DFT results

wurtzite gallium mononitride [P63mc], Fe–Li defect pair (Fe_Ga–Li_Ga), charge -1, spin 3, about Cs symmetry, nucleus: Ga with 4 N at 1.93 to 1.95 Å, 3.19 Å from the atom with the most spin, mean of 2 alike | r2SCAN on HSE06 geometries (remark: a state with opposed spins is lower; not HSE06's ground state) | quadrupole coupling eQVzz/h of ⁶⁹Ga 12.4 MHz | net spin on the atom (in its Voronoi cell) 0.003 electrons